PBEsol + Boltzmann transport predicts that P-3m1 Pt2Al3(01-12) with a flat, clean surface (151 Å² surface cell) (remark: the same calculation in r2SCAN missed its lab check on pure metals) has a diffuseness 1 - p of electron scattering (share of drift momentum lost, 0 if specular) of 0.516, an added resistivity times thickness per surface of a thick film (averaged over current directions) of 14.73 μΩ cm nm, an added resistivity times thickness per surface of a thick film (current along [2-1-10]) of 3.05 μΩ cm nm, an added resistivity times thickness per surface of a thick film (current along [01-1-1]) of 26.78 μΩ cm nm, a diffuseness 1 - p of electron scattering (share of drift momentum lost, 0 if specular) (before relaxation) of 0.505 and an added resistivity times thickness per surface of a thick film (if it were fully diffuse) of 28.58 μΩ cm nm.
r2SCAN + Boltzmann transport gives nitrogen adsorption system on fcc rhodium (111) with one adsorbed atom per cell (100 Å² surface supercell) (remark: this method missed its lab check) a diffuseness 1 - p of electron scattering (share of drift momentum lost, 0 if specular) of 0.790, an added resistivity times thickness per surface of a thick film of 4.10 μΩ cm nm, a diffuse-scattering cross-section per defect of 15.6 Å² and a rise in resistivity times thickness over the clean surface's, scaled to one defect per nm² of 0.81 μΩ cm nm.
PBEsol + spin-orbit coupling + Boltzmann transport predicts that Cl/Ir(100) (fcc Ir) at 4.2 Cl atoms/nm² after random deposition and annealing (mean of 2 realizations, slab cross-section 118 Å²) (remark: the same calculation in r2SCAN missed its lab check) has a diffuseness 1 - p of electron scattering (share of drift momentum lost, 0 if specular) of 0.709 and an added resistivity times thickness per surface of a thick film of 5.45 μΩ cm nm.
LAK + Boltzmann transport predicts that Ru(10-10) surface of hcp Ru with one chemisorbed Cl atom per cell (slab cut with the second layer 0.78 Å beneath the top one, 92 Å² in-plane cell) (remark: the same calculation in r2SCAN missed its lab check) has a diffuseness 1 - p of electron scattering (share of drift momentum lost, 0 if specular) of 0.637, an added resistivity times thickness per surface of a thick film (averaged over current directions) of 4.31 μΩ cm nm, an added resistivity times thickness per surface of a thick film (current along [1-210]) of 5.31 μΩ cm nm, an added resistivity times thickness per surface of a thick film (current along [0001]) of 3.30 μΩ cm nm, a diffuse-scattering cross-section per defect of 16.7 Å² and a rise in resistivity times thickness over the clean surface's, scaled to one defect per nm² of 1.13 μΩ cm nm.
r2SCAN + Boltzmann transport predicts that MnP-type RhSi(010) with one adsorbed H atom per cell (142 Å² surface cell) (remark: this method missed its lab check on pure metals) has a diffuseness 1 - p of electron scattering (share of drift momentum lost, 0 if specular) of 0.769, an added resistivity times thickness per surface of a thick film (averaged over current directions) of 153.24 μΩ cm nm, an added resistivity times thickness per surface of a thick film (current along [100]) of 255.47 μΩ cm nm, an added resistivity times thickness per surface of a thick film (current along [001]) of 51.10 μΩ cm nm, a diffuse-scattering cross-section per defect of 5.5 Å² and a rise in resistivity times thickness over the clean surface's, scaled to one defect per nm² of 10.93 μΩ cm nm.
r2SCAN + Boltzmann transport gives fcc Cu(110) capped with an ordered single layer of H at one atom per primitive surface unit cell (p(1×1) cell) (remark: this method missed its lab check; the layer's order was imposed; the layer has no moiré or disorder to scatter from) a diffuseness 1 - p of electron scattering (share of drift momentum lost, 0 if specular) of 0.551, an added resistivity times thickness per surface of a thick film (averaged over current directions) of 7.25 μΩ cm nm, an added resistivity times thickness per surface of a thick film (current along [1-10]) of 5.03 μΩ cm nm and an added resistivity times thickness per surface of a thick film (current along [001]) of 9.48 μΩ cm nm.
PBEsol + spin-orbit coupling + Boltzmann transport gives body-centred cubic tungsten (100) surface carrying one chlorine adatom per surface cell (161 Å² surface supercell) (remark: the same calculation in r2SCAN missed its lab check; the bare face reconstructs in this cell) a diffuseness 1 - p of electron scattering (share of drift momentum lost, 0 if specular) of 0.511, an added resistivity times thickness per surface of a thick film of 10.33 μΩ cm nm, a diffuse-scattering cross-section per defect of 14.3 Å² and a rise in resistivity times thickness over the clean surface's, scaled to one defect per nm² of 2.88 μΩ cm nm.
LAK + Boltzmann transport predicts that thin melt-quenched SiOCH film on hcp Ru(10-10) (63 at./nm² overlayer, 2-sample average, termination with as-cut d_12 = 0.78 Å, surface cell A = 92 Å²) (remark: the same calculation in r2SCAN missed its lab check; a learned potential made the layer) has a diffuseness 1 - p of electron scattering (share of drift momentum lost, 0 if specular) of 0.813, an added resistivity times thickness per surface of a thick film (averaged over current directions) of 5.50 μΩ cm nm, an added resistivity times thickness per surface of a thick film (current along [1-210]) of 7.45 μΩ cm nm and an added resistivity times thickness per surface of a thick film (current along [0001]) of 3.55 μΩ cm nm.
LAK + Boltzmann transport gives Al-terminated θ-CuAl2(110) with 8.0 N atoms per nm², deposited at random and annealed (mean of 2 samples, cut with its top layer 1.35 Å above the next (Al) layer, termination variant 1, 163 Å² surface cell) (remark: the same calculation in r2SCAN missed its lab check on pure metals) a diffuseness 1 - p of electron scattering (share of drift momentum lost, 0 if specular) of 0.911, an added resistivity times thickness per surface of a thick film (averaged over current directions) of 12.24 μΩ cm nm, an added resistivity times thickness per surface of a thick film (current along [001]) of 11.46 μΩ cm nm and an added resistivity times thickness per surface of a thick film (current along [1-10]) of 13.03 μΩ cm nm.
PBEsol + Boltzmann transport gives single Si adsorbate per surface cell on the (010) surface of MnP-type NiSi (114 Å² surface supercell) (remark: the same calculation in r2SCAN missed its lab check on pure metals) a diffuseness 1 - p of electron scattering (share of drift momentum lost, 0 if specular) of 0.827, an added resistivity times thickness per surface of a thick film (averaged over current directions) of 17.98 μΩ cm nm, an added resistivity times thickness per surface of a thick film (current along [100]) of 14.18 μΩ cm nm, an added resistivity times thickness per surface of a thick film (current along [001]) of 21.79 μΩ cm nm, a diffuse-scattering cross-section per defect of 49.4 Å² and a rise in resistivity times thickness over the clean surface's, scaled to one defect per nm² of 10.73 μΩ cm nm.
r2SCAN + Boltzmann transport predicts that CsCl-type NiAl(110) roughened by a half-monolayer strip of its own atoms between two straight steps (terraces ~12.1 Å wide, 70 Å² lateral cell) (remark: this method missed its lab check on pure metals) has a diffuseness 1 - p of electron scattering (share of drift momentum lost, 0 if specular) of 0.578, an added resistivity times thickness per surface of a thick film (averaged over current directions) of 8.00 μΩ cm nm, an added resistivity times thickness per surface of a thick film (current along [001], parallel to the steps) of 5.78 μΩ cm nm and an added resistivity times thickness per surface of a thick film (current along [1-10], across the steps) of 10.22 μΩ cm nm.
PBEsol + Boltzmann transport gives Al-terminated CsCl-type RuAl(100) roughened by a half-monolayer strip of its own atoms between two straight steps (steps about 14.9 Å apart, 89 Å² surface cell) (remark: the same calculation in r2SCAN missed its lab check on pure metals) a diffuseness 1 - p of electron scattering (share of drift momentum lost, 0 if specular) of 0.271, an added resistivity times thickness per surface of a thick film (averaged over current directions) of 2.29 μΩ cm nm, an added resistivity times thickness per surface of a thick film (current along [010], parallel to the steps) of 0.64 μΩ cm nm and an added resistivity times thickness per surface of a thick film (current along [001], across the steps) of 4.00 μΩ cm nm.
PBEsol + Boltzmann transport gives D022 Al3Ti(112) with one adsorbed H atom per cell (110 Å² surface supercell) (remark: the same calculation in r2SCAN missed its lab check on pure metals) a diffuseness 1 - p of electron scattering (share of drift momentum lost, 0 if specular) of 0.809, an added resistivity times thickness per surface of a thick film (averaged over current directions) of 20.41 μΩ cm nm, an added resistivity times thickness per surface of a thick film (current along [11-1]) of 23.19 μΩ cm nm, an added resistivity times thickness per surface of a thick film (current along [1-10]) of 17.65 μΩ cm nm, a diffuse-scattering cross-section per defect of 10.5 Å² and a rise in resistivity times thickness over the clean surface's, scaled to one defect per nm² of 2.65 μΩ cm nm.
r2SCAN + Boltzmann transport predicts that Al-terminated C2/m CuAl(001) with one adsorbed C atom per cell (cut with its top layer 0.22 Å above the next (Al) layer, termination variant 1, 146 Å² surface cell, cell with β = 125°) (remark: this method missed its lab check on pure metals; the bare face reconstructs in this cell) has a diffuseness 1 - p of electron scattering (share of drift momentum lost, 0 if specular) of 0.703, an added resistivity times thickness per surface of a thick film (averaged over current directions) of 16.48 μΩ cm nm, an added resistivity times thickness per surface of a thick film (current along [010]) of 12.73 μΩ cm nm, an added resistivity times thickness per surface of a thick film (current along [100]) of 20.22 μΩ cm nm, a diffuse-scattering cross-section per defect of 19.7 Å² and a rise in resistivity times thickness over the clean surface's, scaled to one defect per nm² of 4.62 μΩ cm nm.
r2SCAN + Boltzmann transport gives Si-terminated C54 TiSi2(010) with one adsorbed C atom per cell (cut with its top layer 0.72 Å above the next (Ti) layer, 163 Å² surface cell, with a the shortest axis and c the longest) (remark: this method missed its lab check on pure metals; the bare face reconstructs in this cell) a diffuseness 1 - p of electron scattering (share of drift momentum lost, 0 if specular) of 0.718, an added resistivity times thickness per surface of a thick film (averaged over current directions) of 13.90 μΩ cm nm, an added resistivity times thickness per surface of a thick film (current along [100]) of 13.33 μΩ cm nm, an added resistivity times thickness per surface of a thick film (current along [001]) of 14.48 μΩ cm nm, a diffuse-scattering cross-section per defect of 46.7 Å² and a rise in resistivity times thickness over the clean surface's, scaled to one defect per nm² of 9.03 μΩ cm nm.
PBEsol + Boltzmann transport predicts that bcc Mo(100) with one surface Mo vacancy per cell (159 Å² surface supercell) (remark: the same calculation in r2SCAN missed its lab check; the bare face reconstructs in this cell) has a diffuseness 1 - p of electron scattering (share of drift momentum lost, 0 if specular) of 0.723, an added resistivity times thickness per surface of a thick film of 8.86 μΩ cm nm, a diffuse-scattering cross-section per defect of 15.9 Å² and a rise in resistivity times thickness over the clean surface's, scaled to one defect per nm² of 1.95 μΩ cm nm.